DFT results

## a shorted capacitor of polar (Pca21) Hf0.5Zr0.5O2 (111) between Ni(111) electrodes, 6 cation planes thick, ordered alloy, fcc Ni strained to fit the film, abrupt single-domain model, polarization counted from cubic fluorite, at the interface that the polarization points toward
r2SCAN+rVV10 results
remark: not checked against measurements
areal density of O(film)–Ni(electrode) contacts: 11.0 per nm²
d_min(O_film–Ni_electrode): 1.97 Å
average O(film)–Ni(electrode) bond length: 2.03 Å
areal density of Hf(film)–Ni(electrode) contacts: 17.7 per nm²
d_min(Hf_film–Ni_electrode): 2.76 Å
average Hf(film)–Ni(electrode) bond length: 3.15 Å

## TiCpNCl adsorbed on N/Ti-terminated TiN(100)
RPBE//rev-vdW-DF2 results
remark: the same calculation in rev-vdW-DF2 missed its lab check
E_form (ref. Ti(s), CH4(g), HCl(g), NH3(g), H2(g)): 3.93 eV

## a-In–Ga–Zn–O with cation ratio In:Ga:Zn = 1:2:1, 13 O atoms (those within 4 Å of the defect) at an O vacancy holding one H (charge +1; as H on metal; the missing O was bonded to 3 In and 1 Ga; nearest metals In at 1.9 Å, In at 2.5 Å, In at 2.6 Å, Ga at 2.7 Å and Zn at 3.0 Å)
r2SCAN meta-GGA results
remark: not checked against measurements; a learned potential made the glass; includes a lasting rearrangement of the glass; without the cell's charged background, about 0.2 eV higher per unit of positive charge
mean O 1s binding energy shift in the initial-state approximation, relative to the same atoms without the defect: 0.01 eV

## a-In–Ga–Zn–O with cation ratio In:Ga:Zn = 2:1:2, In atom (neighbours O at 2.03, 2.04, 2.07 and 2.08 Å; nearest metal Ga at 3.01 Å; 2.4 Å from the defect) at an O vacancy (charge +2; the missing O was bonded to 2 In and 1 Zn; nearest metals In at 2.3 Å, In at 2.4 Å, Zn at 2.8 Å, In at 2.8 Å and In at 3.1 Å)
r2SCAN meta-GGA results
remark: not checked against measurements; a learned potential made the glass; without the cell's charged background, about 0.2 eV higher per unit of positive charge; with the core hole its sign may differ
initial-state In 1s core-level binding energy shift relative to the In average in the defect-free film: 0.33 eV
initial-state In 1s core-level shift (CLS) from the same atom's binding energy in the pristine structure: 0.59 eV

## 4H-SiC, Cr_Si, lowest-energy structure taken separately for each charge
HSE06 hybrid DFT results
remark: not checked against measurements
lowest principal elastic dipole moment at charge 0 (positive sign: defect expands the lattice): 3.3 eV
second-largest principal component of the elastic dipole tensor for charge state 0 (positive if the defect expands the lattice): 4.7 eV
maximum eigenvalue of the elastic dipole tensor Pij for q = 0 (positive = expansive): 4.7 eV

## β-Si3N4(0001) with NH2 and NH coverages of 6.0 and 6.0 nm⁻², band of the antisymmetric deformation of SiH3 bonded to N (2 modes per cell) at the reacting site after the step N-H* + SiH3(NiPr2) → N-SiH3* + HNiPr2, lateral cell size 1.5 nm²
DFT (PBEsol) results
remark: not checked against measurements; the product may have lower forms
out-of-plane IR intensity per cell: 30 km/mol

## near-interface oxygen vacancy in a-Al2O3/a-In3GaZn2O8, site in the amorphous In3GaZn2O8 film, 6.8 Å off interface 1, bonds to 1 gallium, 1 indium and 2 zinc
TASK results
remark: one site in one model; a metastable level in HSE06; the glass itself may hold the carrier; includes a wider rearrangement of the stack; not converged with the cell's size; the same calculation in HSE06 missed its lab check
Fermi level above the amorphous In3GaZn2O8 VBM at which charge states +1 and 0 have equal formation energy: 1.61 eV

## alpha-AlF3 (R-3c), interstitial Ta
r2SCAN meta-GGA results
Ta–F nearest-neighbour bond length for charge -2: 2.08 Å

## regular zinc-oxygen bond near the interface of amorphous HfO2 on amorphous InGaZn4O7, 1.9 Å into the amorphous InGaZn4O7 from interface 2, total charge 0, reaction: Zn-O + H2O → Zn-OH + H-O
HISS results
remark: one path at one site in one model; not checked against measurements
forward activation energy: 0.83 eV
back-reaction barrier, Eb,rev: 0.37 eV
reaction energy (negative = exothermic): 0.46 eV

## tetragonal SrPt2As2 (P4/nmm), relaxed using the r2SCAN functional
r2SCAN + Boltzmann transport with a constant mean free path results
remark: not checked against measurements
[ρ(B) − ρ(0)]/ρ(0) (orbital, B ⊥ J, mean of three axes, Bλ = 100 T nm): 2.3 %
[ρ(B) − ρ(0)]/ρ(0) (orbital, B ⊥ J, mean of three axes, Bλ = 1000 T nm): 54 %
orbital Δρ/ρ (B ∥ I, three-axis average, Bℓ = 100 T nm): 1.2 %
orbital Δρ/ρ (B ∥ I, three-axis average, Bℓ = 1000 T nm): 16 %

## dissociation of adsorbed MoHI3 into adsorbed MoI3 and H on Mo(110)
harmonic transition-state theory on RPBE//rev-vdW-DF2 results
log10 of the forward rate constant in s⁻¹ at 200 °C: 10.1
log10 of the forward rate constant in s⁻¹ at 300 °C: 10.7
log10 of the forward rate constant in s⁻¹ at 400 °C: 11.1

## gas-phase dissociative electron attachment e⁻ + HfCl2(NMe2) → HfCl(NMe2)⁻ + Cl
r2SCAN-D4//ωB97X-D3(BJ) results
remark: not checked against measurements
reaction threshold energy from thermochemistry at 0 K: 4.89 eV

## orthorhombic Ca2Pt2Cd (Immm), r2SCAN-optimized geometry with lattice parameters a < b < c
HSE06 hybrid DFT results
⟨vF⟩: 9.04 ×10⁵ m/s

## monoclinic (P21/c) ZrO2 with La on 12.5% of the cation sites and compensating vacancies on 3.12% of the O sites, with the dopants clustered on neighbouring sites, Zr28La4O62 cell at its equilibrium lattice parameters
r2SCAN+rVV10 results
remark: a more distorted form of the stress-free monoclinic phase is lower
mean static dielectric constant at fixed strain: 25.6
smallest principal static relative permittivity, strain-clamped: 20.4
intermediate principal static dielectric constant at constant strain: 23.3
largest principal static εr at constant strain: 33.1

## supported W_2 cluster on bare GaAs(110), most stable structure found, including reactions with the surface
rev-vdW-DF2 results
remark: the same calculation in r2SCAN+rVV10 missed its lab check; it reacts with the surface, and a lower structure may well be missing
energy gain per atom on clustering of isolated adatoms (positive if clustering is favorable): 1.52 eV
per-atom energy with the bulk metal as zero: 2.56 eV
binding energy per atom relative to free atoms (positive = bound): 6.17 eV

## a-Al2O3 with an OH site density of 7.2 sites/nm², reaction [C2H3O2]* + AlMe3 → Me* + [C2H3O2]AlMe2* (AlMe3 = trimethylaluminium) at a full inhibitor layer of acetic acid (bound by AcOH + OH* → C2H3O2* + H2O; 5.4 per nm²), less one molecule per cell,, 1.11 nm² supercell, gas pressure 10 Pa
transition-state theory on optB88-vdW//r2SCAN+rVV10 results
remark: not checked against measurements; a chelated product may be lower; one patch of a glass that a learned potential made; other bonds change too; the product can fall back, so it assumes a further step that takes 1 s; the reference layer relaxed to a lower form; the slab has a lower form; with estimated vibrations
lg(r_net / s⁻¹) per site, competing pathways excluded, T = 150 °C: -12.7
lg(r_net / s⁻¹) per site, competing pathways excluded, T = 250 °C: -11.1
lg(r_net / s⁻¹) per site, competing pathways excluded, T = 350 °C: -11.8

## dissociation of adsorbed CH3NC(CH3)NCH into adsorbed CH3NC(CH3)NC and H on Rh(111)
RPBE//rev-vdW-DF2 results
remark: no saddle, as the path falls straight to the products
proposed-path barrier height above the adsorbed initial state: 0.43 eV

## an isolated pair of neutral Ga and Lu atoms, lowest electronic state found, relative to the separate atoms
scalar-relativistic ωB97M-V results
remark: not checked against measurements
energy relative to the separated atoms at R = 0.8 Å: 439.3 eV
energy relative to the separated atoms at R = 0.9 Å: 265.8 eV
energy relative to the separated atoms at R = 1 Å: 166.1 eV
energy relative to the separated atoms at R = 1.1 Å: 105.8 eV
energy relative to the separated atoms at R = 1.2 Å: 68.31 eV
energy relative to the separated atoms at R = 1.3 Å: 44.65 eV

## an adlayer of CN on Ru/Si-terminated CsCl-type RuSi(110), 0.97 nm² cell
rev-vdW-DF2 results
remark: not checked against measurements; the surface itself rearranges; at best metastable in rev-vdW-DF2; a forced packing, past saturation
mean formation energy per adsorbate at 14.4 per nm², referenced to CH4(g), NH3(g) and H2(g): 3.78 eV

## α-cristobalite SiO2(101) slab with single (Q3) silanols at a coverage of 4.9 nm⁻², adsorbed product of the step O-MoCl4* + H2O → O-MoCl3(OH)* + HCl (earlier: MoCl5 binds at O-H and loses Cl as HCl), surface coverage 0.61 nm⁻²
r2SCAN on r2SCAN+rVV10 geometries results
remark: the product may have lower forms
adsorbate-induced VL shift vs. the surface before adsorption: 0.23 eV

## F on O's site in amorphous InGaZnO4, at an O site originally bonded to Ga at 1.89 Å, Zn at 2.07 Å, In at 2.13 Å, Zn at 2.15 Å, Fermi level at the conduction band minimum, against ½F2 and ½O2
HSE06 (relaxed in HSE06) results
remark: a learned potential made the glass; not checked against measurements; one site in one model
energy of formation for charge state +1: -0.97 eV

## gas-phase dissociative ionization e⁻ + InCpMe → InCp⁺ + CH3 + 2 e⁻
r2SCAN-D4//ωB97X-D3(BJ) results
remark: not checked against measurements
reaction threshold energy from thermochemistry at 0 K: 8.00 eV

## gaseous CH3OH, partial pressure 10 Pa in 100 Pa of N2
unimolecular rate theory on r2SCAN-D4//PBE0-D3(BJ) results
remark: the same calculation in ωB97M-V missed its lab check on main-group rates
log10 of an upper bound on the total one-step unimolecular decomposition rate in s⁻¹ at 100 °C: -34.8
log10 of an upper bound on the total one-step unimolecular decomposition rate in s⁻¹ at 200 °C: -24.5
log10 of an upper bound on the total one-step unimolecular decomposition rate in s⁻¹ at 300 °C: -17.9
log10 of an upper bound on the total one-step unimolecular decomposition rate in s⁻¹ at 400 °C: -13.2

## gaseous Si2, name: disilicon
PBE0-D3(BJ)//ωB97X-D3(BJ) results
remark: not checked against measurements
vertical ionisation energy (VIE): 7.87 eV
vertical electron affinity: 1.99 eV
anion vertical electron detachment energy (VEDE): 2.08 eV